r2SCAN meta-GGA predicts that Ta on Hf's site next to Zr on Hf's site in monoclinic HfO2 (P21/c) (charge +1, atom: Ta with 7 O at 1.94 to 2.21 Å, part of the defect) has a net Bader charge on Ta in the ground state of 2.94 e.
r2SCAN on HSE06 geometries gives the Y-Zr pair (YLa–ZrLa) in hexagonal La2O3 (P-3m1) (charge 0, spin 1/2, about Cs symmetry, nucleus: La with 7 O at 2.34 to 2.77 Å, 6.46 Å from the atom with the most spin, mean of 2 alike) (remark: this charge is never the stable one; the isotropic part lacks core polarization) a ¹³⁹La Fermi contact hyperfine coupling of 15.4 MHz and a ¹³⁹La dipolar hyperfine term A_dip (A∥ = A_iso + 2A_dip) of -0.33 MHz.
r2SCAN meta-GGA predicts that an O atom (bonded to 2 Ga and 2 Zn; to 1 Ga and 2 Zn without the defect; 3.81 Å from the defect) at interstitial H (charge -1; as a hydroxyl; nearest metals Zn at 2.2 Å, Zn at 2.4 Å, Ga at 2.5 Å, Ga at 3.0 Å and Ga at 3.0 Å) in amorphous Ga-Zn oxide (Ga:Zn = 1:1) (remark: not checked against measurements; a learned potential made the glass; metals trap two of the electrons; includes a lasting rearrangement of the glass; without the cell's charged background, about 0.2 eV higher per unit of positive charge; with the core hole its sign may differ) has an initial-state contribution to the O 1s binding energy shift from the average over O atoms in the defect-free film of 0.45 eV and an initial-state contribution to the O 1s binding energy shift, referenced to the same atom with no defect present of 0.78 eV.
r2SCAN meta-GGA predicts that a Ge dangling bond with three Ge back-bonds in the near-interface region of Ge(001) covered by HfO2 (0.7 Å into the Ge from interface 2, the lower (001) face of Ge against HfO2, total charge 0, reaction: Ge• + H2 → Ge-H + H) (remark: one path at one site in one model; an end point may not be fully relaxed; not checked against measurements) has an energy of the separated products relative to the separated reactants of 1.53 eV.
r2SCAN meta-GGA gives a W atom (bonded to 1 O at 1.99 Å and 10 W at 2.64 to 3.28 Å; 2.3 Å from the defect's centre; in the electrode's outer plane) at an O vacancy (1.8 Å into the monoclinic HfO2(010) from the electrode's outer plane) in a stack of W(110)/m-HfO2(010)/W(110) MIM structure with 5.6 added oxygen atoms per nm² (remark: one small model of the interface) a W Bader charge (ground state) of 0.42 e.
a mean-field microkinetic model on RPBE//rev-vdW-DF2 (worse than guessing on published processes) gives thermal ALD of Co on Co(0001) with an Co(iPr-amd)2 half-cycle followed by an Al(CH3)3 half-cycle (doses: 10 Pa for 2 s then 100 Pa for 10 s, with 5 s purges, iPr-amd: N,N'-diisopropylacetamidinate) (remark: this model missed its lab check; the precursor already loosens a ligand as it lands; the model has no sink for the precursor's carbon, so any that stays limits growth; the precursor may be bound too weakly, as this method favours another spin; saturation is unsure, as dense layers rebuild the surface; no growth of Co, with solid C favoured; that may be false, as this functional puts deposition too far uphill; the co-reactant alone keeps depositing its own metal) a net growth per cycle (GPC) of Co at 300 °C of 0.00 atoms/nm².
HSE06 hybrid DFT predicts that substitutional Cu on the B site in cubic boron monoarsenide (lowest-energy structure taken separately for each charge) (remark: not checked against measurements) has a triply degenerate eigenvalue of the elastic dipole tensor (q = -2, EF = Ev, > 0 for dilatation of the crystal) of 10.5 eV.
RPBE//rev-vdW-DF2 predicts that SiH2I2* → SiHI2* + H* over Si-terminated tetragonal MoSi2(112) in the presence of 4.0 N(CH3)2 per nm² (simulation cell of 1.24 nm² in the surface plane) (remark: the reactant is unbound in this method, so this means little) has an activation barrier relative to the adsorbed reactant of 2.03 eV.